DFT results

Within ωB97M-V/SMD//B3LYP-D4, the reaction of the H2F3⁻ anion with Si(OSiH3)(OH)F–OSiH3 (model compound for SiO2) that cleaves the Si–O linkage in water (3 added explicit waters, c(etchant) = 1 mol/L, along the associative path) (remark: this method missed its lab check) is found to have an electronic energy of the reactant complex relative to the separated reactants of -42.9 kJ/mol, an electronic energy of the first transition state relative to the separated reactants (Si-F forms) of -49.7 kJ/mol, an electronic energy of the first intermediate relative to the separated reactants (adduct) of -68.7 kJ/mol, an electronic energy of the second transition state relative to the separated reactants (H transfer) of -44.9 kJ/mol, an electronic energy of the second intermediate relative to the separated reactants (adduct) of -43.8 kJ/mol and an electronic energy of the third transition state relative to the separated reactants (Si-O breaks) of -41.3 kJ/mol.

the aqueous cleavage of the Ga-N bond of GaCl2(H2O)-NHGa(OH)2(H2O) (a cluster model of GaN) by acid hydrolysis with H3O⁺ (3 further explicit waters, etchant at 1 mol/L, hydrolysis) was studied in ωB97M-V/SMD//B3LYP-D4 (remark: this method missed its lab check; includes the metal's uptake of water; the metal may hold too few waters; forms with a further bridge, which can be much lower, were left out), where its electronic energy of the reactant complex relative to the separated reactants equals -96.3 kJ/mol, its electronic energy of the transition state relative to the separated reactants (Ga-N breaks) equals -21.5 kJ/mol and its electronic energy of the product complex relative to the separated reactants equals -125.5 kJ/mol.